Simulation summary

crystal; symmetry; case; theory; change in total cell magnetization due to one vacancy [Bohr magnetons]
monoclinic NiBi2PbO6; P21/c; neutral oxygen monovacancy; r²SCAN+rVV10; 0.00
trigonal barium tetragermanate (BaGe4O9); P321; neutral germanium monovacancy; r2SCAN; 0.00